Computed values

Within r2SCAN, the boron–phosphorus complex (B_Si–P_Si) in alpha-quartz silicon dioxide (space group P3₂21) (net spin 0 μB at charge 0 and 1 μB at charge -1, in a metastable form at charge 0) (remark: one charge is never the lowest (negative U)) is found to have a total mass-weighted distortion ΔQ (0/-1) of 4.46 amu^½ Å and a peak atomic displacement for the 0/-1 charge-state pair of 0.56 Å. The ligand transfer F* + Hhfac → hfac* + HF, which hands hfac to a top Li atom (originally bonded to 5 F) on LiF (100) surface (1.18 nm² cell) was studied in HSE06-D3(BJ)//r2SCAN+rVV10 (remark: not checked against measurements), where its pre-reaction adsorption energy, negative for a bound state equals -0.77 eV and its reaction energy with the surface in its lowest-energy configuration found, separated reactants to separated products equals 0.49 eV. Bi at the coincidence interface of Cu(111) with N-terminated wurtzite AlN(000-1) (one solute atom per 0.72 nm², matched at 13:9 surface cells, rotated by 13.9°, AlN strained by -2.2% and -2.2%) was studied in r2SCAN (remark: not checked against measurements; an idealized interface, with no sites tried inside the AlN; the cell's two interfaces act on each other across the thin layer; may depend strongly on the coverage), where its lowest segregation energy, referenced to a substitutional site in bulk Cu (negative values favour segregation) equals -1.77 eV. Within B2GP-PLYP-D3(BJ)//ωB97X-D3(BJ), gaseous Se(NEtMe)2 (name: bis(ethylmethylamido)selenium) (remark: not checked against measurements; the ion is at best metastable) is found to have an adiabatic IP of 7.05 eV. Within LAK on r2SCAN geometries, an O atom (bonded to 1 In and 2 Ga; to 2 In and 2 Ga without the defect; 3.72 Å from the defect) at an O vacancy with one H 2.6 Å away (charge -1; as H on metal; the missing O was bonded to 2 In and 1 Zn; the metals nearest to the vacant site are In at 1.5 Å, In at 1.9 Å, Zn at 3.3 Å, Zn at 3.4 Å and Zn at 3.5 Å) in low-density a-InGaZnO₄ (ρ = 5.53 g/cm³) (remark: such values missed their lab check; a learned potential made the glass; the structure isn't a minimum in HSE06; metals trap two of the electrons, and in HSE06 such forms are almost never as stable as charge +1) is found to have a C_Q(¹⁷O) of 3.09 MHz. Within BEEF-vdW on rev-vdW-DF2 geometries, an ordered monolayer of the thiol C11H25NS (R-SH → RS* + ½ H2, R = 11-aminoundecyl) on unmodified silver (111) (3.97 molecules per nm², 2 per cell) (remark: this kind of calculation missed its lab check; without the metal adatoms that real thiolates bind; such changes were mostly too negative) is found to have a coating-induced work function change of -0.48 eV. Within r2SCAN+rVV10, the band of the C-H stretch of CH3 bonded to N (the higher in wavenumber of 2 such; 2 modes per cell) at the reacting site before the step NMe2* → MeN=CH2* + H* (earlier: NMe2 is adsorbed alone) on Ru(0001) (clean) (1.0 nm² cell) (remark: not checked against measurements) is found to have an out-of-plane IR intensity per cell of 52 km/mol. An O atom (bonded to 3 Ga; 3.94 Å from the defect) at an O vacancy holding two H (charge +2; as one H on metal and a hydroxyl; the missing O was bonded to 3 Ga; nearest metals Ga at 1.8 Å, Ga at 1.9 Å, Ga at 2.3 Å, Ga at 3.0 Å and Ga at 3.7 Å) in amorphous form of Ga₂O₃ was studied in HSE06 on r2SCAN geometries (remark: such values missed their lab check; a learned potential made the glass), where its C_Q(¹⁷O) equals 5.68 MHz. The hafnium–zirconium complex (Hf_Al–Zr_Al) in aluminum nitride (charge +1, spin 1/2, about C1 symmetry, nucleus: Zr with 4 N at 2.04 to 2.10 Å, part of the defect and with the most spin) was studied in DD-PBE0 on HSE06 geometries (remark: not checked against measurements), where its quadrupole interaction constant eQV_zz/h for zirconium-91 equals 38.0 MHz. Within r2SCAN+rVV10, a single Mo adatom on Al(111) with Sn in a quarter of its top layer (remark: the added element's arrangement is assumed) is found to have a d_min(adatom–Al) at the saddle point of the lowest-energy hopping path of 2.34 Å, a vertical distance above the clean surface's outermost atom at the saddle of the minimum-barrier hop of 0.51 Å and a magnitude of the adatom's Hirshfeld spin moment at the transition state of the lowest-barrier hop of 1.17 μ_B. Within DD-PBE0 on HSE06 geometries, the aluminum–aluminum complex (Al_Hf–Al_Hf) in ordered Hf₀.₅Zr₀.₅O₂ (space group Pc) (polar orthorhombic phase, Hf and Zr in alternate (001) planes, charge -1, spin 1/2, about C1 symmetry, nucleus: Zr with 7 O at 2.03 to 2.33 Å, 2.22 Å from the atom with the most spin) (remark: this charge is never the stable one; the isotropic part is numerically unsure by about 3 MHz; the isotropic part lacks core polarization) is found to have an isotropic hyperfine parameter a for zirconium-91 of 5.22 MHz. Within PBEsol ΔSCF on r2SCAN+rVV10 geometries, a surface Zr atom (bonded to 6 O, and to O of the adsorbate; 1.4 Å below the adsorbate-free surface's top heavy atom; one of 3 alike) beside intact adsorbed dicobalt hexacarbonyl tert-butylacetylene on clean monoclinic ZrO₂(-111) surface (coverage 0.75 per nm²) (remark: its lab check passed, but had no case like this; at best metastable, as a reacted form is lower; less sure, as electrons probably drifted into a level that the hole pulls down; less sure for a transition metal in a compound) is found to have a Zr 3d5/2 relative binding energy (substrate line set to zero) of 0.04 eV.